Computed values

amorphous phase of In-Ga-Zn-O with 1:3:6 cation stoichiometry, Zn atom (bonded to 4 O; to 5 O without the defect; 3.51 Å from the defect) at an O vacancy holding one H (charge -1; as H on metal; the missing O was bonded to 1 Ga and 3 Zn; nearest metals Zn at 1.4 Å, Zn at 1.4 Å, Zn at 1.6 Å, Zn at 3.4 Å and Zn at 3.4 Å) by LAK on r2SCAN geometries (remark: such values missed their lab check; a learned potential made the glass; metals trap two of the electrons, and in HSE06 such forms are almost never as stable as charge +1) => nuclear quadrupole coupling constant C_Q of ⁶⁷Zn -26.8 MHz
a-InGaZnO4 (cooling rate 270 K/ps), Zn atom (bonded to 4 O at 1.95 to 2.05 Å), melt-quench model no. 5, without defects by r2SCAN (remark: such values missed their lab check; a learned potential made the glass) => nuclear quadrupole coupling constant C_Q of ⁶⁷Zn 20.8 MHz, EFG tensor asymmetry 0.65
amorphous phase of In-Ga-Zn-O with 5:1:3 cation stoichiometry, Zn atom (bonded to 4 O; 2.39 Å from the defect) at interstitial H (charge +1; as a hydroxyl; nearest metals Zn at 2.4 Å, In at 2.6 Å, Ga at 2.6 Å, In at 2.8 Å and In at 3.1 Å) by HSE06 on r2SCAN geometries (remark: such values missed their lab check; a learned potential made the glass; the sign means little, as η is near 1) => nuclear quadrupole coupling constant C_Q of ⁶⁷Zn 25.7 MHz
amorphous In-Zn oxide (In:Zn = 1:2), Zn atom (bonded to 4 O; 2.55 Å from the defect) at interstitial H (charge +1; as a hydroxyl; nearest metals Zn at 2.4 Å, Zn at 2.6 Å, Zn at 2.6 Å, In at 2.7 Å and In at 2.8 Å) by LAK on r2SCAN geometries (remark: such values missed their lab check; a learned potential made the glass) => nuclear quadrupole coupling constant C_Q of ⁶⁷Zn 15.2 MHz
amorphous In-Zn mixed oxide with a molar In-to-Zn ratio of 1:1, Zn atom (bonded to 4 O; 2.49 Å from the defect) at interstitial H (charge -1; as a hydroxyl; nearest metals Zn at 2.4 Å, Zn at 2.5 Å, In at 2.5 Å, In at 2.6 Å and In at 2.7 Å) by HSE06 on r2SCAN geometries (remark: such values missed their lab check; a learned potential made the glass; it may ionize in a larger cell; metals trap two of the electrons, and in HSE06 such forms are almost never as stable as charge +1; includes a lasting rearrangement of the glass) => nuclear quadrupole coupling constant C_Q of ⁶⁷Zn 50.6 MHz
amorphous phase of In-Ga-Zn-O with 1:1:4 cation stoichiometry, Zn atom (bonded to 5 O; to 4 O without the defect; 2.40 Å from the defect) at interstitial H (charge -1; as a hydroxyl; nearest metals Zn at 2.4 Å, Zn at 2.5 Å, Ga at 2.5 Å, Ga at 2.8 Å and In at 3.2 Å) by HSE06 on r2SCAN geometries (remark: such values missed their lab check; a learned potential made the glass; it may ionize in a larger cell; metals trap two of the electrons, and in HSE06 such forms are almost never as stable as charge +1; includes a lasting rearrangement of the glass) => nuclear quadrupole coupling constant C_Q of ⁶⁷Zn 11.6 MHz
amorphous phase of In-Ga-Zn-O with 2:1:2 cation stoichiometry, Zn atom (bonded to 4 O; 3.91 Å from the defect) at an O vacancy holding one H (charge -1; as H on metal; the missing O was bonded to 3 In and 1 Ga; nearest metals Ga at 1.6 Å, In at 2.2 Å, In at 2.4 Å, In at 2.5 Å and Ga at 3.4 Å) by HSE06 on r2SCAN geometries (remark: such values missed their lab check; a learned potential made the glass; it may ionize in a larger cell; metals trap two of the electrons, and in HSE06 such forms are almost never as stable as charge +1; includes a lasting rearrangement of the glass) => nuclear quadrupole coupling constant C_Q of ⁶⁷Zn 19.6 MHz
amorphous phase of In-Ga-Zn-O with 4:2:3 cation stoichiometry, Zn atom (bonded to 4 O at 1.89 to 2.19 Å), melt-quench model no. 1, without defects by LAK on r2SCAN geometries (remark: such values missed their lab check; a learned potential made the glass) => nuclear quadrupole coupling constant C_Q of ⁶⁷Zn -26.6 MHz
amorphous phase of In-Ga-Zn-O with 5:1:6 cation stoichiometry, Zn atom (bonded to 4 O at 1.94 to 2.03 Å), melt-quench model no. 1, without defects by LAK on r2SCAN geometries (remark: such values missed their lab check; a learned potential made the glass) => nuclear quadrupole coupling constant C_Q of ⁶⁷Zn -13.7 MHz
amorphous In-Zn oxide (In:Zn = 1:5), Zn atom (bonded to 4 O; 3.66 Å from the defect) at an O vacancy (charge 0; the missing O was bonded to 1 In and 4 Zn; nearest metals Zn at 1.7 Å, Zn at 1.7 Å, In at 2.3 Å, Zn at 2.3 Å and Zn at 2.4 Å) by r2SCAN (remark: such values missed their lab check; a learned potential made the glass; it may ionize in a larger cell) => nuclear quadrupole coupling constant C_Q of ⁶⁷Zn -17.4 MHz, EFG tensor asymmetry 0.78
amorphous Ga-Zn mixed oxide with a molar Ga-to-Zn ratio of 1:5, Zn atom (bonded to 4 O; 3.51 Å from the defect) at an O vacancy holding two H (charge +2; as one H on metal and a hydroxyl; the missing O was bonded to 4 Zn; nearest metals Zn at 2.1 Å, Zn at 2.2 Å, Zn at 2.3 Å, Zn at 2.8 Å and Zn at 3.7 Å) by r2SCAN (remark: such values missed their lab check; a learned potential made the glass) => nuclear quadrupole coupling constant C_Q of ⁶⁷Zn 14.2 MHz, EFG tensor asymmetry 0.71
amorphous In-Ga-Zn oxide (In:Ga:Zn = 2:2:1), Zn atom (bonded to 4 O; 2.92 Å from the defect) at interstitial H (charge -1; as a hydroxyl; nearest metals Zn at 2.5 Å, In at 2.6 Å, In at 2.6 Å, Zn at 2.9 Å and Ga at 3.0 Å) by LAK on r2SCAN geometries (remark: such values missed their lab check; a learned potential made the glass; metals trap two of the electrons, and in HSE06 such forms are almost never as stable as charge +1; includes a lasting rearrangement of the glass) => nuclear quadrupole coupling constant C_Q of ⁶⁷Zn 7.0 MHz
amorphous phase of In-Ga-Zn-O with 2:1:1 cation stoichiometry, Zn atom (bonded to 4 O; 3.82 Å from the defect) at interstitial H (charge -1; as H on metal; nearest metals Zn at 1.6 Å, In at 2.1 Å, Ga at 2.7 Å, Zn at 2.8 Å and In at 3.2 Å) by HSE06 on r2SCAN geometries (remark: such values missed their lab check; a learned potential made the glass; usually not the lowest form at this charge) => nuclear quadrupole coupling constant C_Q of ⁶⁷Zn 36.3 MHz
amorphous Ga-Zn oxide (Ga:Zn = 1:2), Zn atom (bonded to 4 O; 2.84 Å from the defect) at interstitial H (charge -1; as H on metal; nearest metals Zn at 1.6 Å, Zn at 1.8 Å, Zn at 2.8 Å, Zn at 3.2 Å and Ga at 3.3 Å) by r2SCAN (remark: such values missed their lab check; a learned potential made the glass; usually not the lowest form at this charge; includes a lasting rearrangement of the glass) => nuclear quadrupole coupling constant C_Q of ⁶⁷Zn 16.3 MHz, EFG tensor asymmetry 0.31
amorphous In-Ga-Zn oxide (In:Ga:Zn = 1:3:2), Zn atom (bonded to 4 O and 1 H; to 5 O without the defect; 1.85 Å from the defect) at an O vacancy holding one H (charge -1; as H on metal; the missing O was bonded to 3 Ga and 1 Zn; nearest metals Ga at 2.0 Å, Ga at 2.2 Å, Ga at 2.4 Å, Zn at 2.4 Å and Ga at 3.0 Å) by LAK on r2SCAN geometries (remark: such values missed their lab check; a learned potential made the glass; it may ionize in a larger cell; metals trap two of the electrons, and in HSE06 such forms are almost never as stable as charge +1; includes a lasting rearrangement of the glass) => nuclear quadrupole coupling constant C_Q of ⁶⁷Zn 23.8 MHz
amorphous Ga-Zn mixed oxide with a molar Ga-to-Zn ratio of 5:1, Zn atom (bonded to 4 O; to 5 O without the defect; 2.54 Å from the defect) at an O vacancy (charge +2; the missing O was bonded to 2 Ga and 2 Zn; nearest metals Ga at 2.2 Å, Ga at 2.4 Å, Zn at 2.5 Å, Zn at 2.7 Å and Ga at 3.0 Å) by LAK on r2SCAN geometries (remark: such values missed their lab check; a learned potential made the glass; includes a lasting rearrangement of the glass; the sign means little, as η is near 1) => nuclear quadrupole coupling constant C_Q of ⁶⁷Zn 17.1 MHz
amorphous phase of In-Ga-Zn-O with 2:1:3 cation stoichiometry, Zn atom (bonded to 5 O; 3.11 Å from the defect) at an O vacancy (charge +2; the missing O was bonded to 2 In and 2 Zn; nearest metals Zn at 2.5 Å, Zn at 2.5 Å, In at 2.5 Å, In at 3.0 Å and Zn at 3.1 Å) by r2SCAN (remark: such values missed their lab check; a learned potential made the glass) => nuclear quadrupole coupling constant C_Q of ⁶⁷Zn 14.7 MHz, EFG tensor asymmetry 0.33
amorphous phase of In-Ga-Zn-O with 4:1:1 cation stoichiometry, Zn atom (bonded to 4 O; 3.70 Å from the defect) at an O vacancy (charge +2; the missing O was bonded to 1 In, 1 Ga and 2 Zn; nearest metals In at 2.3 Å, Zn at 2.4 Å, Zn at 2.5 Å, Ga at 3.1 Å and Zn at 3.2 Å) by r2SCAN (remark: such values missed their lab check; a learned potential made the glass; includes a lasting rearrangement of the glass) => nuclear quadrupole coupling constant C_Q of ⁶⁷Zn 9.1 MHz, EFG tensor asymmetry 0.59
amorphous phase of In-Ga-Zn-O with 3:1:1 cation stoichiometry, Zn atom (bonded to 4 O; to 5 O without the defect; 2.08 Å from the defect) at an O vacancy (charge 0; the missing O was bonded to 2 In and 1 Zn; nearest metals In at 2.0 Å, Zn at 2.1 Å, In at 2.6 Å, In at 2.7 Å and Ga at 3.4 Å) by HSE06 on r2SCAN geometries (remark: such values missed their lab check; a learned potential made the glass; it may ionize in a larger cell) => nuclear quadrupole coupling constant C_Q of ⁶⁷Zn -14.7 MHz
amorphous In-Zn mixed oxide with a molar In-to-Zn ratio of 1:3, Zn atom (with a share of the trapped electrons; neighbours O at 2.00, 2.03 and 2.10 Å; nearest metal Zn at 2.52 Å; 2.41 Å from the defect) at interstitial H (charge -1; as a hydroxyl; nearest metals Zn at 2.2 Å, Zn at 2.4 Å, Zn at 2.4 Å, Zn at 2.4 Å and Zn at 2.4 Å) by r2SCAN (remark: such values missed their lab check; a learned potential made the glass; it may ionize in a larger cell; metals trap two of the electrons, and in HSE06 such forms are almost never as stable as charge +1) => nuclear quadrupole coupling constant C_Q of ⁶⁷Zn -13.9 MHz, EFG tensor asymmetry 0.89